Zr (zirconium) (P6_3/mmc, No. 194), vacancy-assisted Ir migration, substitutional on the Zr site, paired with V_Zr by DFT (r2SCAN) → Ir magnetic moment at the saddle point 0 Bohr magnetons, V_rel (saddle point) -17.3 Å³, nearest iridium-zirconium distance at the transition state 2.58 angstrom